First-principles data

According to PBEsol on r2SCAN geometries, the point defect Be_i in AlN2Ti (I41/amd) (ordered alloy) (remark: not checked against measurements) has a solution energy (against bulk Be) of 4.13 eV.
At the r2SCAN+rVV10//rev-vdW-DF2 level, Hf(CpH)CpCl adsorbed on Hf/N-terminated HfN(100) (remark: the same calculation in rev-vdW-DF2 missed its lab check) shows a formation energy (against Hf(s), CH4(g), HCl(g) and H2(g)) of 7.24 eV.
At the binary-encounter-Bethe (BEB) theory on G0W0 levels//ωB97X-D3(BJ) level, gaseous WO2(NMe2)2 (name: bis(dimethylamido)dioxotungsten) (remark: not checked against measurements) shows an electron-impact ionization rate coefficient (Maxwellian electrons, kT = 2 eV) of 5.7e-16 m³/s, an electron-impact ionization rate coefficient (Maxwellian electrons, kT = 3 eV) of 4.6e-15 m³/s, an electron-impact ionization rate coefficient (Maxwellian electrons, kT = 5 eV) of 3e-14 m³/s and an electron-impact ionization rate coefficient (Maxwellian electrons, kT = 10 eV) of 1.6e-13 m³/s.
According to r2SCAN+rVV10//rev-vdW-DF2, the reaction SiHCl3* → SiCl3* + H* on Co/Si-terminated CoSi(100) precovered with 4.3 PF3 per nm² (1.17 nm² cell) (remark: the same calculation in rev-vdW-DF2 missed its lab check on clean surfaces' barriers; an adsorbed state may be short-lived; the slab's lower magnetic state isn't used; the top lies below the separated reactants or products) has an activation barrier from the adsorbed reactant of -0.04 eV.
According to r2SCAN+rVV10, the band of the torsion of OH bonded to Ga (mixed with the Ga-O stretch of OH bonded to two Ga; the lower in wavenumber of 2 such; 2 modes per cell) on hydroxylated β-Ga2O3(010), with 5.8 terminal OH and 5.8 bridging OH per nm² (1.4 nm² cell) (remark: not checked against measurements; noisy force constants; less sure, as it couples to atoms that were held) has an infrared intensity (per cell, field normal to the surface) of 3.0 km/mol.
According to harmonic transition-state theory on rev-vdW-DF2, the reaction Al(Me-amd)I* → Al(Me-amd)* + I* on Al/Cu-terminated θ-CuAl2(101) (Me-amd: N,N'-dimethylacetamidinate) (remark: this method missed its lab check on barriers) has a log10 of the forward rate constant in s⁻¹ (200 °C) of 11.5, a log10 of the forward rate constant in s⁻¹ (300 °C) of 11.9, a log10 of the forward rate constant in s⁻¹ (400 °C) of 12.2 and a log10 of the backward rate constant in s⁻¹ (300 °C, per site at unit coverages) of 11.6.
According to r2SCAN+rVV10//rev-vdW-DF2, the Si2H6 adsorbate on a C54-type TiSi2(111) slab with Si termination and 1.7 preadsorbed C6H6 per nm² (surface cell area 1.82 nm²) (remark: the same calculation in rev-vdW-DF2 missed its lab check on clean surfaces; an adsorbed state may be short-lived; it may split as it lands) has an adsorption energy (negative if bound) of -0.69 eV.
According to DFT-HSE06, aluminum-site vanadium in alpha-alumina (R-3c) (net spin moment: 0 μB for charge +2, 1 μB for charge +1) (remark: such values missed their lab check) has a relaxation energy (charge +2, from the geometry of charge +1) of 1.20 eV, a Huang Rhys factor (charge +2, from the geometry of charge +1) of 15, an effective phonon energy (charge +2, along the +2/+1 configuration coordinate) of 70 meV, a relaxation energy (charge +1, from the geometry of charge +2) of 1.31 eV, a Huang Rhys factor (charge +1, from the geometry of charge +2) of 17 and an effective phonon energy (charge +1, along the +2/+1 configuration coordinate) of 70 meV.
According to DFT-r2SCAN, a Zn atom (neighbours O at 1.87, 1.93, 1.97 and 2.10 Å; nearest metal Zn at 2.85 Å; 2.47 Å from the defect) at an O vacancy (charge +2; the missing O was bonded to 2 Ga and 2 Zn; nearest metals Ga at 2.2 Å, Zn at 2.4 Å, Zn at 2.5 Å, Ga at 2.6 Å and Ga at 3.2 Å) in amorphous GaZnO_x (Ga/Zn = 1/1) (remark: not checked against measurements; a learned potential made the glass; without the cell's charged background, about 0.2 eV higher per unit of positive charge; with the core hole its sign may differ) has an initial-state Zn 1s binding-energy shift (relative to its element's mean in the defect-free film) of -0.01 eV and an initial-state Zn 1s binding-energy shift (relative to the same atom without the defect) of 0.65 eV.
At the r2SCAN on HSE06 geometries level, the Li_Ga–Sc_Ga complex in wurtzite gallium nitride (P63mc) (charge q = 0, electron spin 1, symmetry ≈ Cs) shows a net spin on all the Ga atoms of -0.05 electrons, a net spin on all the Li atoms of 0.05 electrons, a net spin on all the N atoms of 1.99 electrons and a net spin on all the Sc atoms of 0.01 electrons.
According to transition-state theory on r2SCAN+rVV10, the reaction N-Ti(NMe2)3* + N2H4 → N-Ti(NMe2)2(NHNH2)* + HNMe2 (co-reactant's ligand exchange; following N-H* + Ti(NMe2)4 → N-Ti(NMe2)3* + HNMe2; the grafted Ti is bonded to one NH of the surface) on β-Si3N4(0001) with 6.0 NH2 and 6.0 NH per nm² (1.50 nm² cell) (remark: this method missed its lab check on barriers) has a log10 of the rate of crossing the barrier in s⁻¹ (from the gas at 1 Torr, per free site, 100 °C) of -1.3, a log10 of the rate of crossing the barrier in s⁻¹ (from the gas at 1 Torr, per free site, 200 °C) of -0.6, a log10 of the rate of crossing the barrier in s⁻¹ (from the gas at 1 Torr, per free site, 300 °C) of -0.1, a log10 of the rate of crossing the barrier in s⁻¹ (from the gas at 1 Torr, per free site, 400 °C) of 0.2, a log10 of the rate constant of crossing the barrier in s⁻¹ (from the adsorbed state, 100 °C) of 1.4 and a log10 of the rate constant of crossing the barrier in s⁻¹ (from the adsorbed state, 200 °C) of 3.9.
According to DFT-PBEsol, the band of the bend of OH bonded to Si (mixed with the Si-O stretch of OH bonded to Si; motion of the slab's own bonds; the lower in wavenumber of 2 such; one mode per cell) at the reacting site before the step O-SiMe3* + BCl3 → O-BCl2* + SiMe3Cl (earlier: SiMe3(NMe2) binds at O-H and loses NMe2 as HNMe2) on α-cristobalite SiO2(101) with 4.9 single silanols per nm² (1.6 nm² cell) (remark: not checked against measurements; rough, from few k-points) has an infrared intensity (per cell, summed over both in-plane directions) of 170 km/mol.
According to DFT-r2SCAN, the Al_Si–Te_Si complex in diamond cubic silicon (Fd-3m) (ground-state structure at each charge state q) has a relaxation volume (charge 0) of 16.3 Å³, a slope of the formation energy with tensile biaxial strain in the (001) plane (charge 0) of -125 meV/%, a slope of the formation energy with tensile strain under uniaxial stress along [110] (charge 0, minimum over orientations) of -78 meV/% and a slope of the formation energy with tensile strain under uniaxial stress along [110] (charge 0, maximum over orientations) of -39 meV/%.
At the ωB97X-D3(BJ) level, the gas-phase TS for protolytic formation of CH3SiH(CH3)PH2 from SiH(CH3)3 and PH3 with release of CH4 (along the singlet reaction coordinate) shows a H-C distance (forming bond) of 1.31 Å and a H-C Mayer bond order (forming bond) of 0.42.
According to HISS, an O vacancy plus S close to the interface between Al2O3 and the (0001) face of GaN (a-Al2O3/GaN(0001) Ga-face, interface 1, 0.8 Å into the a-Al2O3) (remark: one site in one model; includes a wider rearrangement of the stack; the same calculation in HSE06 missed its lab check) has a transition level above valence band of GaN (+2/0) of 1.09 eV.
According to PBE0-D3(BJ) on r2SCAN+rVV10 geometries, the reaction Zn-O + HF → Zn-F + H-O of one molecule with one Zn-O bond in glassy Zn2SiO4 (for one 2.03 Å Zn–O bond giving a low product, where the attacked Zn has 4 O nearest neighbours and the leaving O has 1 Si and 2 Zn at 91° and 139° to the bond) (remark: the same calculation in r2SCAN+rVV10 missed its lab check on reaction energies; a learned potential made the glass; other bonds change too; the search is unsure in glasses with a metal; the molecule splits at another bond first; the attacked bond doesn't fully break) has a reaction energy (from the free gas and the empty glass, negative if favourable) of -1.60 eV.
At the DFT-r2SCAN level, an O atom (bonded to 2 Ga and 1 Zn; 3.71 Å from the defect) at interstitial H (charge +1; as a hydroxyl; nearest metals Ga at 2.4 Å, Zn at 2.6 Å, Zn at 2.6 Å, Ga at 2.8 Å and Zn at 3.1 Å) in a-InGaZnO (In:Ga:Zn = 1:3:6) (remark: such values missed their lab check; a learned potential made the glass) shows a quadrupole coupling C_Q of ¹⁷O of 4.39 MHz and a field-gradient asymmetry η of 0.75.
According to r2SCAN-D4//ωB97X-D3(BJ), gas-phase ligand exchange between TaI5 and SiH(CH3)3 to form TaHI4 and SiI(CH3)3 (remark: not checked against measurements) has a reaction enthalpy at 298 K of -3.6 kJ/mol.
At the r2SCAN+rVV10//rev-vdW-DF2 level, H2* → 2 H* on NH-precovered Rh(111) (7.9 NH/nm²) (surface cell area 1.01 nm²) (remark: not checked against measurements; the slab's lower magnetic state isn't used) shows a reaction energy (each species adsorbed separately) of -0.31 eV.
According to PBEsol on rescaled r2SCAN geometries, a free-standing (0001) slab, 1.31 nm thick, of tantalum disilicide (TaSi2) (P6222) (number of atomic layers: 6, T: 300 K, transport axis: [11-20]) (remark: not checked against measurements) has a ballistic conductance per width (Fermi level shifted by -0.2 eV) of 10.5 G₀/nm, a ballistic conductance per width (Fermi level shifted by -0.1 eV) of 9.70 G₀/nm, a ballistic conductance per width (Fermi level shifted by +0.1 eV) of 9.82 G₀/nm and a ballistic conductance per width (Fermi level shifted by +0.2 eV) of 9.31 G₀/nm.
At the harmonic transition-state theory on RPBE//rev-vdW-DF2 level, the reaction MoI4* → MoI3* + I* on Si-terminated Mo3Si(110) precovered with 14.8 H per nm² (1.35 nm² cell) (remark: the layer rearranges into a higher form than its reference, and a lower one may exist; may be too fast, as any rise to the separated fragments isn't counted) shows a log10 of the reaction probability per collision from the gas (300 °C, if the layer doesn't block it) of -1.9.
At the PBEsol ΔSCF on HSE06 geometries level, a Si atom (bonded to 1 H at 1.48 Å and 3 Si at 2.31 to 2.33 Å; bonded to the added H; 2.1 Å into the Si from the interface) at a Si vacancy with added 3 H (charge 0; spin moment 1 μB; 3.3 Å into the Si from the interface) in a stack of SiO2/Si(001) (model 3) (remark: atoms' shifts narrowly missed their lab check; one small model of the interface; the mean of any spin-split line; the frozen core made Si's shifts 12% too large in test molecules) shows a core-level Si 2p binding-energy shift (relative to the mean line inside the Si without the defect) of -0.21 eV.
At the LAK on r2SCAN geometries level, an In atom (bonded to 6 O; 3.79 Å from the defect) at an O vacancy (charge +2; the missing O was bonded to 3 In; nearest metals In at 2.0 Å, In at 2.5 Å, In at 3.4 Å, In at 3.5 Å and In at 3.7 Å) in amorphous InZnO_x (In/Zn = 2/1) (remark: such values missed their lab check, which had only other elements; a learned potential made the glass) shows a quadrupole coupling C_Q of ¹¹⁵In of -124 MHz.
At the DFT-r2SCAN level, the Al_Ge–N_Ge complex in diamond-cubic germanium (at the measured lattice, charge -2, Cs symmetry, local vibrational mode: the 5th highest of 5, mainly a stretch of Ge-Al) (remark: the cell may be too small) shows a share of the mode's kinetic energy (on the defect's Al) of 0.56, a share of the mode's kinetic energy (on a Ge 2.48 Å from the defect's Al) of 0.31 and an angle of the motion from a ⟨110⟩ direction (for the defect's Al) of 17 degrees.
According to rev-vdW-DF2, MoOCl4 adsorbed on Mo(321) precovered with 7.2 CO per nm² (1.11 nm² cell) (remark: the layer rearranges into a higher form than its reference, and a lower one may exist; it may split as it lands) has a net Bader charge on the adsorbate of -1.80 e, a work function change on adsorption of 0.45 eV and a highest harmonic wavenumber of the adsorbate of 570 cm-1.
At the DFT-HSE06 level, Ti on B's site in BN (F-43m) (charge -1, spin 1, about Td symmetry, nucleus: N with 4 B at 1.56 to 1.59 Å, 3.0 Å from the atom with the most spin, mean of 12 alike) shows a principal ¹⁴N hyperfine value (smallest in size) of -0.02 MHz, a principal ¹⁴N hyperfine value (middle in size) of -0.06 MHz, a principal ¹⁴N hyperfine value (largest in size) of 0.55 MHz and a core-polarization part of the isotropic ¹⁴N hyperfine coupling of 0.00 MHz.
At the PBEsol ΔSCF on HSE06 geometries level, a Si atom (bonded to 4 O at 1.57 to 1.79 Å; 3.3 Å from the defect's centre; 3.6 Å into the amorphous SiO2 from the interface) at an O vacancy (charge +2; 1.3 Å into the amorphous SiO2 from the interface) in a stack of amorphous SiO2 on β-Ga2O3(-201) (remark: atoms' shifts narrowly missed their lab check; one small model of the interface; includes a wider rearrangement of the stack; atoms move off their sites; the frozen core made Si's shifts 12% too large in test molecules) shows a core-level Si 2p binding-energy shift (relative to the mean line inside the amorphous SiO2 without the defect) of 1.26 eV, an initial-state part of the Si 2p shift (relative to the mean line inside the amorphous SiO2 without the defect) of 1.30 eV and a final-state (screening) part of the Si 2p shift (relative to the mean line inside the amorphous SiO2 without the defect) of -0.04 eV.
According to rev-vdW-DF2, the fragmentation of surface-bound Al(CH3)3 into Al(CH3)2 and CH3 adsorbates on Al-terminated RuAl(100) after preadsorption of 5.6 × 10¹⁴ Cl atoms/cm² (surface cell area 1.07 nm²) (remark: this method puts whole depositions too far uphill; the search may have missed a lower arrangement of the layer) has a reaction energy (each species adsorbed separately) of -0.14 eV.
At the RPBE//rev-vdW-DF2 level, the BH3* + F* → BH2* + HF* step on the (111) surface of Pt (remark: not checked against measurements) shows a reaction energy (each species adsorbed separately) of -0.86 eV.
According to ωB97M-V/SMD//B3LYP-D4, the In-P hydrolysis step in acidic wet etching of InP (modeled by the In(OH)2(H2O)-PH2 cluster) with aqueous H3O⁺ (with 6 extra water molecules treated explicitly, 1 mol L⁻¹ etchant, via hydrolysis) (remark: this method missed its lab check; includes the metal's uptake of water; the metal may hold too few waters) has an electronic energy of the reactant complex relative to the separated reactants of -128.2 kJ/mol, an electronic energy of the first transition state relative to the separated reactants (H transfer) of -28.0 kJ/mol, an electronic energy of the intermediate relative to the separated reactants (with the bond whole and no new group other than water on the metal) of -96.8 kJ/mol and an electronic energy of the product complex relative to the separated reactants of -97.4 kJ/mol.
According to RPBE//rev-vdW-DF2, RuCl4 on Zn/Ru(0001) at an Zn precoverage of 15.7 atoms/nm² (surface cell area 1.02 nm²) (remark: the same calculation in rev-vdW-DF2 missed its lab check on clean surfaces; it may split as it lands) has a change in adsorption energy from the clean surface (positive if weaker) of 2.03 eV.
According to G0W0@ωB97X-D3(BJ)//ωB97X-D3(BJ), gaseous SiCl3Br (name: bromotrichlorosilane) (remark: not checked against measurements) has a binding energy of occupied level 8 (counted from the highest, with levels of like energy grouped) of 24.8 eV, a binding energy of occupied level 9 (counted from the highest, with levels of like energy grouped) of 25.8 eV and a binding energy of occupied level 10 (counted from the highest, with levels of like energy grouped) of 27.0 eV.